Calculated properties

Q: What does r2SCAN give for F-43m BP with [Si_B] = 2.7×10²¹ cm⁻³ (6.25% of B sites) (periodic charge-neutral doping, pristine r2SCAN lattice constants) (remark: not checked against measurements)?
A: The mean linear lattice strain if the cell were freed is 1.019 %, the linear lattice strain per dopant density is 3.81 Å³ and the theoretical change in the band gap from the dopants' lattice strain alone is 0.042 eV.

Q: What does r²SCAN ΔSCF on HSE06 geometries give for an Al atom (bonded to 1 H at 1.66 Å and 5 O at 1.80 to 2.01 Å; bonded to the added H; 3.6 Å into the amorphous Al2O3 from the interface at the N face (000-1) of GaN) at interstitial H (charge -1; 3.2 Å into the amorphous Al2O3 from the interface at the N face (000-1) of GaN) in a stack of Al2O3 on GaN(0001) (remark: atoms' shifts narrowly missed their lab check; one small model of the interface; the glass has partly ordered; includes a wider rearrangement of the stack; the frozen core made Al's shifts 12% off in test molecules)?
A: The core-level Al 2p binding-energy shift (relative to the same atom without the defect) is -0.90 eV.

Task: estimate the r2SCAN result for Cl_{i} in ruthenium oxide RuO2 (No. 136) (ground-state site, kick-out geometry with Cl on the O site, Cl neighbors: 3 Ru and 8 O, matrix O shifted off-lattice, Cl source: HCl, by-product: H2) (remark: not checked against measurements; run without spin, though r2SCAN would give the crystal moments).
Answer: solution energy (without zero-point energy) 6.14 eV and solution energy (with zero-point energy) 6.15 eV

Task: estimate the harmonic transition-state theory on rev-vdW-DF2 result for scission of surface-bound Zn(C2H5)2 into surface-bound Zn(C2H5) and C2H5 on Mo(110) predosed with Br to 5.3 atoms/nm² (in-plane cell area 1.12 nm²) (remark: this method missed its lab check on clean surfaces' barriers; the layer rearranges into a higher form than its reference, and a lower one may exist; may be too fast, as any rise to the separated fragments isn't counted).
Answer: log10 of the forward rate constant in s⁻¹ (200 °C) 12.0, log10 of the forward rate constant in s⁻¹ (300 °C) 12.1, log10 of the forward rate constant in s⁻¹ (400 °C) 12.3 and log10 of the reaction probability per collision from the gas (300 °C, if the layer doesn't block it) 0.0